Crystal & Symmetry & System & Method & Remark & Result \\
\hline
niobium adatom on zirconium (0001) & - & - & PBEsol & the same calculation in r2SCAN+rVV10 missed its lab check on metal adatoms & adatom adsorption energy, E$_{ads}$ = E(slab+atom) − E(slab) − E(atom) -5.671 eV \\
interstitial O in amorphous In-Ga oxide (In:Ga = 1:2) & - & at a site where it rests at charge 0 as a peroxide ion, with O bonded to Ga at 1.95 Å, In at 2.18 Å, and O bonded to In at 2.14 Å, In at 2.15 Å & DD-PBE0 & a learned potential made the glass; not checked against measurements, and a related check on crystals missed; a single hole may be bound too weakly; one site in one model; includes a lasting rearrangement of the glass & U_eff -1.51 eV \\
c-indium oxide & - & vanadium substitutional on indium, charge 0, spin 1, on the In site with 6 O at a mean 2.19 Å, about C2 symmetry, nucleus: V with 6 O at 2.02 to 2.15 Å, part of the defect and with the most spin & r²SCAN on HSE06 geometries & not checked against measurements & quadrupole coupling constant e²qQ/h for ⁵¹V 6.08 MHz \\
Nb/N co-doped SrZrO$_3$ perovskite (1 Nb replacing Zr and 1 N replacing O per 8 f.u.) & - & lowest arrangement found, stress-free, space group P1 & PBEsol & not checked against measurements & lowest optical phonon frequency at q = 0 (40-atom cell, no non-analytic correction) 69 cm^-1; highest zone-centre optical phonon frequency in the 40-atom cell without LO-TO splitting 875 cm^-1 \\
zirconium incorporated substitutionally at one lattice site 3.4 Å into ferromagnetic nickel from its (100) surface & - & - & rev-vdW-DF2 & this method missed its lab check on pure metals & energy to replace one nickel atom with zirconium, using solid zirconium and ferromagnetic solid nickel as reservoirs -0.97 eV; E$_{segr}$ from a like site at 5.2 Å depth to this site (negative if exothermic) 0.00 eV \\
Ni$_3$Si (trinickel silicide) & Pm$\bar{3}$m & tantalum substitutional on nickel & r2SCAN & - & net Bader charge of tantalum 1.26 e; local magnetic moment on Ta 0 μ_B; relaxation volume 10.2 Å3; nearest Ta–Ni separation 2.49 Å; nearest Ta–Si separation 2.64 Å \\
gas-phase dissociative electron attachment e⁻ + Nb(O)HEt2 → Nb(O)Et2⁻ (rearranged) + H & - & - & CCSD(T)//ωB97X-D3(BJ) & not checked against measurements; some of this molecule's thresholds have a large triples correction; a ground state's spin is unsure & thermochemical threshold E$_{th}$(0 K) 2.23 eV \\
α-AlF$_3$(01$\bar{1}$2) at the pentacoordinated surface site & - & ligand transfer F* + BCl3 → Cl* + BFCl2, which hands Cl to a top Al atom (originally bonded to 5 F; already with 1 Cl in place of as many F), 1.92 nm² cell & RPBE//r²SCAN+rVV10 & not checked against measurements; other bonds change too; the ligand ends on another atom & net reaction energy including product desorption, relative to the separated reactants -0.12 eV \\
alpha-quartz SiO2 & P3221 & Hf on Si's site next to N on O's site, charge +1, spin 1, about C1 symmetry, nucleus: O with 2 Si at 1.59 to 1.62 Å, 2.72 Å from the atom with the most spin & PBEsol on HSE06 geometries & - & isotropic ¹⁷O hyperfine constant A$_{iso}$ 0.26 MHz; ¹⁷O anisotropic hfi parameter (A∥ − a)/2 -3.40 MHz; oxygen-17 quadrupole coupling constant (QCC) -4.86 MHz; ∫(ρ↑ − ρ↓) dV over the atom's Voronoi cell 0.047 electrons \\
m-hafnium oxide & - & complex of an yttrium substitutional on hafnium and the hydrogen interstitial, net spin 1 μB at charge -1 and 0 μB at charge -2, in a metastable form at charge -2 & HSE06 & one charge is never the lowest (negative U); the pair isn't bound at some charges; one charge would lose its carrier to a band & (-2/-1) defect level above the top of the valence band 5.76 eV; (-2/-1) defect level below the bottom of the conduction band -0.04 eV \\
hydroxylated α-Al2O3(0001), with 15.3 bridging OH per nm² & - & band of the C-C stretch of CH3 bonded to C (mixed with the bend of OH bonded to two Al; twist of CH2 bonded to C and Ru; the higher in wavenumber of 2 such; one mode per cell) at the reacting site after the step Ru(dmbd)(CO)3 → Ru(dmbd)(CO)2* + CO (dmbd = 2,3-dimethylbutadiene), 1.4 nm² cell & rev-vdW-DF2 & the product may have lower forms & avg. bond length (stretching bonds) 1.504 Å \\
3C-SiC & F-43m & Ru on Si's site, 3C polytype, charge +1, spin 1/2, about D2d symmetry, nucleus: Si with 4 C at 1.88 to 1.89 Å, 5.35 Å from the atom with the most spin, mean of 4 alike & HSE06 & the isotropic part lacks core polarization & ²⁹Si principal hyperfine coupling constant (smallest in magnitude) -0.78 MHz; intermediate-magnitude principal value of the ²⁹Si hyperfine tensor -0.84 MHz; largest-magnitude principal value of the ²⁹Si hyperfine tensor -1.59 MHz \\
gallium zinc oxide (amorphous, 1 Ga per 1 Zn) & - & Ga atom (bonded to 4 O; 3.91 Å from the defect) at interstitial H (charge -1; as H on metal; nearest metals Zn at 1.6 Å, Ga at 1.8 Å, Zn at 2.4 Å, Ga at 3.0 Å and Zn at 3.1 Å) & r2SCAN & such values missed their lab check; a learned potential made the glass; usually not the lowest form at this charge & NQCC C_Q for Ga-71 -7.6 MHz; η (EFG) 0.51 \\
(111) SrF$_2$ surface & - & top Sr atom (originally bonded to 7 F) carrying 1 dmae (the surface has 1 F fewer; dmae = 2-dimethylaminoethoxide), 1.29 nm² cell & r²SCAN+rVV10 & - & Bader atomic charge of Sr 1.71 e; net Bader charge of all ligands -0.81 e; displacement of the Sr atom away from the surface 0.00 Å; shortest Sr–surface bond length 2.47 Å; remaining back-bond count of the Sr atom to the surface 6 \\
GaAs (gallium arsenide) & - & silver substitutional on gallium, net spin 1 μB at charge -1 and 0 μB at charge -2 & r²SCAN + one-dimensional multiphonon theory with HSE06 coupling & other routes probably dominate; such values missed their lab check badly, and real capture can be far faster & direct non-radiative multiphonon capture cross-section for electrons at 300 K, defect initially in charge state -1 2.3e-22 cm² \\
In-Ga-Zn oxide (amorphous, 4:1:1 metal atomic ratio) & - & O atom (bonded to 1 In and 2 Zn; 3.06 Å from the defect) at interstitial H (charge -1; as H on metal; nearest metals Ga at 1.6 Å, Zn at 1.8 Å, In at 2.5 Å, Zn at 2.7 Å and Ga at 3.1 Å) & r2SCAN & such values missed their lab check; a learned potential made the glass; usually not the lowest form at this charge; includes a lasting rearrangement of the glass & NQCC C_Q for ¹⁷O 5.02 MHz; η (EFG) 0.28 \\
gallium zinc oxide (amorphous, 1 Ga per 2 Zn) & - & Ga atom (neighbours O at 1.84, 1.87, 1.88 and 1.88 Å; nearest metal Zn at 2.87 Å; 2.49 Å from the defect) at interstitial H (charge +1; as a hydroxyl; nearest metals Zn at 2.3 Å, Zn at 2.4 Å, Ga at 2.5 Å, Zn at 2.8 Å and Zn at 3.0 Å) & r2SCAN & such values missed their lab check; a learned potential made the glass; the sign means little, as η is near 1 & NQCC C_Q for Ga-71 -13.0 MHz; η (EFG) 0.99 \\
wurtzite GaN & P63mc & Ge on Ga's site next to Mg on Ga's site, charge 0, C1 symmetry, local vibrational mode: the 2nd highest of 4, in a phonon gap & HSE06 at r²SCAN's lattice & its lab check passed, but had no case like this & harmonic vibrational frequency 379 cm^-1 \\
zircon-type hafnium silicate & - & manganese substitutional on hafnium, charge +1, spin 2, about Cs symmetry, nucleus: O with 1 Si at 1.64 Å, 1 Mn at 1.89 Å and 1 Hf at 2.19 Å, 1.89 Å from the atom with the most spin, mean of 2 alike & PBEsol on HSE06 geometries & the ground state is unsure; the sign means little, as η is near 1 & oxygen-17 quadrupole coupling constant (QCC) 4.93 MHz \\
low-density a-InGaZnO$_4$ model with ρ = 4.75 g·cm⁻³ & - & O atom (neighbours Ga at 1.85 Å (which has 4 O), In at 2.11 Å (5 O), In at 2.12 Å (6 O)), defect-free, quenched sample 8, 1 eV broadening, energy scale calibrated to ZnO's measured peak & r²SCAN with a full core hole & such values missed their lab check; a learned potential made the glass & rising-edge energy at 0.25 Mb in the O K-edge absorption spectrum 531.73 eV; E$_{centroid}$ (O K-edge XAS, 528–548 eV) 538.47 eV; energy of the 1st of 3 peaks in the oxygen K-edge X-ray absorption spectrum 533.6 eV; energy of the 2nd of 3 peaks in the O K-edge XANES 536.1 eV; energy of the 3rd of 3 peaks in the O K-edge XAS spectrum 542.0 eV \\
non-crystalline TiSi$_2$O$_6$ & - & reaction Ti-O + NH3 → Ti-NH2 + H-O of one molecule with one Ti-O bond, at one 2.18 Å bond picked for a low product, with the attacked Ti bonded to 6 O, and the leaving O to 3 Ti at angles of 92° and 98° to the bond & transition-state theory on r²SCAN+rVV10 & not checked against measurements; a learned potential made the glass; other bonds change too; may be several orders of magnitude too high; the search is unsure in glasses with a metal; includes the molecule's move from another atom, where it may react more easily; no tunnelling or back reaction & log10(k/s⁻¹) at 25 °C, with the molecule already next to the bond -4.5 \\
ordered Hf$_{0.5}$Zr$_{0.5}$O$_2$ & Pc & silicon substitutional on hafnium, net spin 0 μB at charge 0 and 1 μB at charge -1, in a metastable form at charge -1 & HISS & it has rearranged away from the named sites; this method missed its lab check & (-1/0) defect level above the top of the valence band 5.92 eV; (-1/0) defect level below the bottom of the conduction band 0.58 eV \\
rutile titanium dioxide & P4$_2$/mnm & cobalt substitutional on titanium, charge -2, spin 3/2, about D2h symmetry, nucleus: O with 2 Ti at 1.87 to 1.88 Å and 1 Co at 2.05 Å, 2.05 Å from the atom with the most spin, mean of 2 alike & HSE06 & - & isotropic ¹⁷O hyperfine constant A$_{iso}$ -13.2 MHz; ¹⁷O anisotropic hfi parameter (A∥ − a)/2 -1.29 MHz; oxygen-17 quadrupole coupling constant (QCC) -1.71 MHz; quadrupole asymmetry parameter 0.51; ∫(ρ↑ − ρ↓) dV over the atom's Voronoi cell 0.025 electrons; N$_s$↑ − N$_s$↓ in the atom's PAW sphere 0.004 electrons \\
amorphous ZrSiO4 & - & reaction Si-O + H2 → Si-H + H-O of one molecule with one Si-O bond, at one 1.61 Å bond picked for a low transition state, with the attacked Si bonded to 4 O, and the leaving O to 1 Si and 1 Zr at an angle of 126° to the bond & r²SCAN on r²SCAN+rVV10 geometries & the same calculation in r2SCAN+rVV10 missed its lab check on reaction energies; a learned potential made the glass; the search is unsure in glasses with a metal; the attacked bond doesn't fully break & E(product) − E(empty glass) − E(free molecule) 1.02 eV \\
gaseous PClBr2 & - & name: dibromochlorophosphine & binary-encounter-Bethe (BEB) theory on G0W0 levels//ωB97X-D3(BJ) & not checked against measurements & σ$_{ion}$ (total, electron impact, 12 eV) 0.677 Å²; σ$_{ion}$ (total, electron impact, 15 eV) 2.98 Å²; σ$_{ion}$ (total, electron impact, 20 eV) 6.91 Å²; σ$_{ion}$ (total, electron impact, 30 eV) 11.7 Å²; σ$_{ion}$ (total, electron impact, 50 eV) 15.0 Å²; σ$_{ion}$ (total, electron impact, 70 eV) 15.3 Å² \\
monoclinic zirconia & - & complex of a scandium substitutional on zirconium and an yttrium substitutional on zirconium, charge -1, spin 1/2, about C1 symmetry, nucleus: O with 2 Zr at 2.00 to 2.12 Å and 1 Y at 2.17 Å, 2.9 Å from the atom with the most spin & r²SCAN on HSE06 geometries & this charge is never the stable one & oxygen-17 quadrupole coupling constant (QCC) -1.01 MHz; ∫(ρ↑ − ρ↓) dV over the atom's Voronoi cell 0.037 electrons \\
In(CH$_3$)$_2$Cl···Sn(CH$_3$)Cl$_3$ product complex formed by gas-phase ligand exchange between In(CH$_3$)$_3$ and SnCl$_4$ & - & singlet & PBE0-D3(BJ)//ωB97X-D3(BJ) & not checked against measurements & enthalpy change from the free reactants at 298 K -146.2 kJ mol⁻¹ \\
hydroxylated wurtzite ZnO(0001) surface with 5.6 OH per nm² in bridge sites & - & C atom (in C9H21O3Ti; bonded to H, O and 2 C; C-O 1.43 Å, C-C 1.52 Å) of the adsorbed product of the step O-H* + Ti(OiPr)4 → O-Ti(OiPr)3* + iPrOH, coverage 0.92 per nm² & HSE06 ΔSCF on r²SCAN+rVV10 geometries & its lab check passed, but had no case like this; the slab has an unscreened polarization field; the slab's own field lowers the top's lines by roughly 0.2 eV against the substrate's; the product may have lower forms & E$_B$(C 1s) (adsorbate-free surface E$_{vac}$ = 0, calibrated to one experimental line) 289.51 eV \\
Al atom dissolved interstitially in amorphous GeSe & - & charge +2, Fermi level at mid-gap, mean over cells' lowest sites & PBEsol on r²SCAN geometries & not checked against measurements; a learned potential made the glass; charge or spin leaves the guest in some cells & solution energy referenced to bulk Al -0.36 eV; solution energy relative to a free Al atom -4.17 eV \\
Si-Si bond-breaking attack of HF$_2$⁻(aq) on the SiF$_3$-SiH$_2$F cluster model of silicon & - & 3 further explicit waters, etchant at 1 mol/L, associative path & DLPNO-CCSD(T)/CBS//B3LYP-D4 plus ωB97M-V/SMD solvation & this method missed its lab check & Gibbs free energy of the third intermediate (adduct) relative to the separated reactants at 25 °C -9.8 kJ mol⁻¹; Gibbs energy of the fourth transition state relative to the separated reactants (Si-Si breaks and H transfer, 25 °C) 42.8 kJ/mol; product-complex free energy at 25 °C, referenced to the free reactants -174.8 kJ mol⁻¹ \\
monoclinic-phase HfO$_2$(010) between two Mo(110) electrodes & - & Mo atom (bonded to 1 O at 2.23 Å and 10 Mo at 2.65 to 3.26 Å; 3.1 Å from the defect's centre; in the electrode's outer plane) at H on O's site (1.8 Å into the monoclinic HfO2(010) from the electrode's outer plane) in a stack & PBEsol ΔSCF on r²SCAN geometries & atoms' shifts narrowly missed their lab check; one small model of the interface; atoms move off their sites & ΔBE (Mo 3d, same atom, with defect minus without) -0.22 eV; initial-state part of the defect-induced Mo 3d BE shift (same atom, with vs. without the defect) -0.29 eV; final-state contribution to the Mo 3d core-level shift relative to the same atom without the defect 0.07 eV \\
3R-molybdenum disulfide & - & palladium interstitial, with the pure elements as reservoirs & rev-vdW-DF2 with HSE06 band edges & a lower state may be missing; not checked against measurements & midgap formation energy 1.42 eV; lowest-formation-energy charge state at midgap 0.00 e \\